DFT results

Crystal, Space group, Case, Method, Remark, Result, experiment
monoclinic Bi₃Al₄Ni₈Sb, Cm, -, DFT (r2SCAN), doubtful: it includes the strain energy of another functional's geometry, formation energy per atom -0.15 eV per atom, -
rhombohedral Ge₅Si₇, R3, "neutral vacant Si site (Va_Si) (next to 1 Ge and 3 Si), supercell size: 24 atoms, chemical potential limit: Si-rich", PET-OMat-S (machine-learned potential), -, formation energy 3.32 eV, -
trigonal AlGaInSb₃, P3m1, "neutral vacant Sb site (Va_Sb) (next to 1 Al and 3 In), 24-atom supercell, referenced to the pure elements", DFT (r2SCAN), doubtful: it includes the strain energy of another functional's geometry, formation energy 2.42 eV, -
SnSiO4, Cmmm, "In substituting for Si, 1 in 4", mBJ, -, total magnetization of the cell 1 Bohr magnetons; largest atomic spin magnetic moment 0.165 Bohr magnetons, -
tetragonal AuSrSi₃, I4mm, "Al-on-Si substitution (Al_Si) (5-fold site), 1 in every 15 substituted", DFT (r2SCAN), -, unit cell dimension a 4.418 angstrom; c 10.03 angstrom; average distance from the impurity site to the 5 nearest atoms 2.614 angstrom; relative change in mean atomic volume 0.932 %, -
GaTe, -, 2D sheet, hybrid DFT (HSE06), -, EA 3.15 eV, -
D019 MoCo3, P63/mmc, "(0001) surface, 8.2 Å film", DFT (r2SCAN), doubtful, computed Eg 0.00 eV, -
NaCl-type BaTe(110), -, film thickness 4.9 Å, PET-OMAD-S+D3(BJ) (machine-learned potential), -, surface energy 0.63 J m-2, -
monoclinic SnZrSe₄, P2/m, "Sb-on-Se substitution (Sb_Se) (next to 2 Sn and 1 Zr), 1 in every 16 substituted", DFT (r2SCAN), -, DOS within ~0.4 eV of EF 0.230 states/eV per atom, -
cubic RbF(001), Fm3̄m, film thickness 5.5 Å, DFT-PBE, -, surface energy 0.15 J m-2, -
triclinic ordered Sb₂Se₁.₅Te₁.₅, P1̄, "2D sheet, 1-layer-thick film", PBE+D3(BJ), -, EA 4.68 eV, -
monoclinic GaIn₄As₂Sb₃, Cm, -, PBEsol+D3, doubtful: it includes the strain energy of another functional's geometry, formation energy per atom -0.12 eV per atom, -
ZrO2, P42/nmc, "(100) surface, 3.6 Å film", HSE06@PBE, -, computed Eg 5.42 eV, "bulk ZrO2 (tetragonal, P42/nmc): band gap 5.8 eV"
Nb2AsP, Pc, -, r²SCAN+D3(BJ)-ATM, -, computed Eg 0.00 eV, -
orthorhombic GeSe₂(010), Fdd2, film thickness 22.1 Å, DFT-PBE, -, surface energy 0.18 J m-2, -
MoSeTe, P-3m1, "sheet, 2 layers", DFT (LDA), -, IP 4.32 eV, -